Computed values

Compound & Case & Functional & Remark & Initial-state In 1s binding-energy shift (relative to its element's mean in the defect-free film) [eV] & Initial-state In 1s binding-energy shift (relative to the same atom without the defect) [eV] \\
\hline
amorphous InGaZnO4 (cooled at 270 K/ps) & In atom (bonded to 6 O; 2.69 Å from the defect) at an O vacancy (charge +2; the missing O was bonded to 3 In and 1 Ga; nearest metals In at 2.2 Å, In at 2.3 Å, Ga at 2.3 Å, In at 2.7 Å and In at 3.4 Å) & DFT (r2SCAN) & not checked against measurements; a learned potential made the glass; the structure isn't a minimum in HSE06; without the cell's charged background, about 0.2 eV higher per unit of positive charge; with the core hole its sign may differ & 0.12 & -0.04 \\